[r2SCAN] trigonal ordered Sn0.25Si0.75 (No. 156) (remark: without LO-TO splitting): ω_max(Γ) = 476 cm⁻¹
[PBEsol] TaW2NbP4 (P-6m2) (remark: without LO-TO splitting): ω_max(Γ) = 442 cm⁻¹
[r2SCAN] Pt3Ni2In (P4/mmm): bulk modulus B = 203 GPa
[HSE06] YInGe2O7 (C2), -2% biaxial strain in the (001) plane: calculated Eg (direct) = 4.906 eV
[TASK] MgCdSn2P2As2 (P1), -1.5% uniaxial strain along [100]: calculated bandgap energy = 1.6 eV
[PBEsol] chalcopyrite BeSiAs2: atomic volume = 19 Å³ per atom
[PBEsol] hexagonal hafnium molybdenum phosphide (HfMoP) (No. 189): ρab (phonon-limited, 300 K) = 64.28 μΩ·cm, c-axis electron-phonon resistivity at 300 K = 26.71 μΩ·cm, λ = 0.256, mean free path le of conduction electrons at 300 K = 6.884 nm
[r2SCAN+D3(BJ)] Pt2Se3Te (P3m1), at 0.5 GPa: atomic volume = 21 Å³ per atom
[PBEsol] Sn3PbGe8 (Cm): bulk modulus B = 53 GPa
[r2SCAN] Ir4GeSi (P4mm): atomic volume = 15 Å³ per atom
[r2SCAN+D3(BJ)-ATM] trigonal rubidium cadmium indium chloride (RbCdInCl6) (No. 149) (remark: without LO-TO splitting): ω_max(Γ) = 272 cm⁻¹
[MACE-MPA-0 (machine-learned potential)] Ca4MgZnO6 (C2/m): atomic volume = 13 Å³ per atom
[PET-MAD-S 1.6 (machine-learned potential)] monoclinic ordered Cd0.75Zn0.25Se0.75Te0.25 (No. 6), -2.4% biaxial strain in the (010) plane (remark: without LO-TO splitting): ω_max(Γ) = 218 cm⁻¹
[HSE06] HfTiAu2 (P4mm): atomic volume = 18 Å³ per atom
[r2SCAN] triclinic CaInGaTe2S2 (No. 1) (remark: doubtful): electron band mass = 0.32 mₑ
[PBEsol] trigonal calcium cadmium arsenide (CaCd5As4) (No. 164) (remark: without LO-TO splitting): ω_max(Γ) = 190 cm⁻¹